According to DFT-r2SCAN, Li at the Ni position in ZrNi2Si2 (I4/mmm) (1/10 substitution) has an electronic DOS in a window of about ±0.4 eV centered on the Fermi energy of 0.502 states/eV per atom. According to HSEsol, a (110) film of MoPtPd (roughly 11 angstroms thick, using the ordered phase's crystallographic axes, outermost palladium atoms replaced by nickel) has an E_vac − EF of 5.20 eV. At the WC level, a neutral Ti-on-Ta antisite (next to 12 Co, 2 Ta and 2 Ti) in TiTa2NbCo8 (Pmm2) (24-atom cell) shows an electronic DOS in a window of about ±0.4 eV centered on the Fermi energy of 1.516 states/eV per atom, a spin polarisation near the Fermi level of -16.31 %, a net μ_spin per cell of 7.114 μ_B and a maximum local spin moment of 0.567 μ_B. According to LAK, TiNb4C4 (I4/m) has a calculated bandgap energy of 0.00 eV. According to HISS, RuNi2Cu (P-6m2) has an electronic DOS in a window of about ±0.4 eV centered on the Fermi energy of 0.572 states/eV per atom. According to rev-vdW-DF2, Ce6Ge3Br4Cl2 (C2/m) has a ΔEf of -1.51 eV per atom. According to DFT-PBEsol, the (100) surface of Hf5NbIn2 (I4/mmm) (10.8 Å film) has an E_vac − EF of 4.13 eV. At the WC level, ordered Cs1.5Rb0.5NaAs (P3m1) shows an effective mass of electrons of 0.13 m_0. According to DFT-PBEsol, a (101)-oriented NiAu4Cu5 surface (P4/mmm) (film 11.0 angstroms in thickness) (remark: doubtful) has an electronic DOS in a window of about ±0.2 eV centered on the Fermi energy of 0.527 states/eV per atom. At the HSE12s level, Cl substituting for F (next to 1 Au) in CuAuF5 (C2/c) (1 in 20) shows a calculated widest DOS gap near the Fermi level EF of 3.476 eV, a calculated HOMO-LUMO gap of 3.476 eV, a net μ_spin per cell of 4 μ_B and a maximum local spin moment of 0.880 μ_B. According to MACE-MPA-0 (machine-learned potential), PtAl3 (Pnma) has an average volume per atom of 16.5 Å^3/atom. According to OFR2, BaIrSnGe (P4/nmm) has an electronic DOS in a window of about ±0.2 eV centered on the Fermi energy of 0.392 states/eV per atom. According to r2SCAN+SOC, a neutral In-on-Au antisite (site 1 of 3) in Ca2Au4InAl3 (P-4m2) (30-atom cell, from the pure elements) (remark: doubtful: it includes the strain energy of another functional's geometry) has an energy of formation of 0.94 eV. According to DFT-HSE06, Be2Y2SiO7 (P-421m) has a calculated minimum vertical band gap of 7.040 eV. At the DFT-r2SCAN level, BaAuAgGe2 (I-4m2) shows a ΔEf of -0.45 eV per atom. According to OFR2, In3Te (P4/mmm) (remark: doubtful: it includes the strain energy of another functional's geometry) has a ΔEf of -0.09 eV per atom. According to DFT-PBEsol, a neutral Ag monovacancy in Ba2CoAgN (P4/mmm) (30-atom supercell) has an electronic DOS in a window of about ±0.4 eV centered on the Fermi energy of 0.540 states/eV per atom. According to HSE03, a (100)-oriented CrPd8 surface (I4/mmm) (film 8.2 angstroms in thickness) (remark: not the ground state) has a net magnetization of 0.19 Bohr magnetons per atom. According to DFT-PBEsol, Y substituting for Nb (7-fold site) in Nb5Te4 (I4/m) (1 in 15) has a substitution energy of -1.04 eV. According to DFT-r2SCAN, a (001)-oriented ScNb2O6 surface (P21/c) (film 11.3 angstroms in thickness) has a conduction band minimum below the vacuum level of 4.18 eV. At the SCAN+rVV10 level, Ca at the Sb position (site 1 of 3) in hexagonal Sb2Te (1/24 substitution) shows an electronic DOS in a window of about ±0.4 eV centered on the Fermi energy of 0.277 states/eV per atom. At the DFT-PBEsol level, a neutral C monovacancy in V2CGe (R3m) (28-atom supercell, elemental reference states) shows an energy of formation of 1.91 eV. At the HISS level, La3TiSb5 (P63/mcm) shows an electronic DOS in a window of about ±0.4 eV centered on the Fermi energy of 0.242 states/eV per atom. At the DFT-HSE06 level, ordered Na0.5Li0.5SnBr3 (R3) shows a calculated widest DOS gap near the Fermi level EF of 3.591 eV and a calculated HOMO-LUMO gap of 3.591 eV. At the LAK level, zinc oxide (F-43m) shows a calculated widest DOS gap near the Fermi level EF of 1.374 eV and a calculated HOMO-LUMO gap of 1.374 eV. Measurements on it find a band gap of 3.27 eV (zinc blende). According to DFT-HSE06, a (010) film of BeHg4Te5 (thickness: approx. 9 Å, indexing: ordered cell) has a calculated minimum vertical band gap of 1.567 eV. According to DFT-PBEsol, a neutral Ge monovacancy (site 1 of 8) in Ge2Si (Cm) (72-site supercell, μ_Ge at the Ge-rich limit) (remark: doubtful: a label or description may not fit the structure that was computed) has an energy of formation of 2.46 eV. According to DFT (LDA), Cu at the Cd position (site 1 of 2) in MgCd2Zn3O6 (Pm) (1/4 substitution) (remark: doubtful: it includes the strain energy of another functional's geometry) has a substitution energy of 1.35 eV. According to rVV10, HfTaS2Se2 (P3m1) has an electronic DOS in a window of about ±0.4 eV centered on the Fermi energy of 0.371 states/eV per atom. According to DFT-HSE06, a neutral Co vacancy in CoSi4 (P3121) (30-atom cell, Si-rich) (remark: doubtful: it includes the strain energy of another functional's geometry) has an energy of formation of 2.96 eV. According to PBEsol+U, Ta substituting for Ni in Ba3NiO4 (R-3c) (1 in 4) has a calculated widest DOS gap near the Fermi level EF of 0.437 eV and a calculated HOMO-LUMO gap of 0.296 eV. At the DFT-HSE06 level, Pd at the Cu position in Zr2CuP (Amm2) (1/7 substitution) shows an electronic DOS in a window of about ±0.4 eV centered on the Fermi energy of 0.457 states/eV per atom.